Calculated properties

Formula, Space group, System, Method, Result
rhombohedral Al5Ga2Sb7, R3m, (0001) plane strained biaxially by +2%, r²SCAN, volume 30.3 Å³/atom
ZrVPt2Se8, P2/m, -, PBEsol+DMFT, theoretical band gap 0.00 eV
cubic Pb7SnTe8, Fm-3m, -, SOGGA, bulk modulus 47 GPa
orthorhombic N2STi2, Cmc21, +2% strain applied along the [001] axis, GGA-PBEsol, volume 17.9 Å³/atom
monoclinic MnO4TiV, Cm, -, GGA-PBEsol, shortest distance from O to its first shell of neighbours 1.969 Å; longest distance from O to its first shell of neighbours 2.127 Å
tetragonal NiPdSn4, P4/mmm, +1.5% strain applied along the [001] axis, SevenNet-l3i5 (machine-learned potential), volume 22.3 Å³/atom
orthorhombic C2Cu4GeSc2Si, Amm2, -, r²SCAN, density of states within about 0.2 eV of the Fermi level 0.402 states/eV per atom
tetragonal FePt4Zn, P4/mmm, (001) plane strained biaxially by -1.5%, PBEsol+DMFT, largest lasting moment of a d shell in the paramagnet 2.583 μB; largest instantaneous moment of a d shell 2.815 μB
monoclinic Br2C4F6Te, C2/c, P = 1.5 GPa, HSE06+D3, lattice constant a 9.212 Å; lattice constant b 10.76 Å; lattice constant c 9.111 Å; density 3.426 g/cm³; mean distance to the nearest neighbour 1.583 Å; shortest distance from F to its first shell of neighbours 1.306 Å
monoclinic C2N3Ti8, C2/m, P = 3 GPa, LDA, density of states within about 0.4 eV of the Fermi level 0.517 states/eV per atom
monoclinic Ni2Pt2W, C2/m, -, GGA-PBEsol, formation energy -0.25 eV/atom
orthorhombic Co5MoNiTi, Pmm2, -, GGA-PBEsol, formation energy -0.16 eV/atom